Simulation summary

## HfTi2N4 (space group Cmcm), interstitial F
r2SCAN results
M_tot(host cell + one F atom) − M_tot(host cell): 0.00 Bohr magnetons

## wurtzite magnesium telluride, point defect F_{i}
r2SCAN+rVV10 results
M_tot(host cell + one F atom) − M_tot(host cell): 1 Bohr magnetons

## Nb5Ge (space group Cmmm), interstitial F
BEEF-vdW results
M_tot(host cell + one F atom) − M_tot(host cell): 0.00 Bohr magnetons

## V3C2 (space group Cmcm), point defect F_{i}
r2SCAN results
M_tot(host cell + one F atom) − M_tot(host cell): 0.00 Bohr magnetons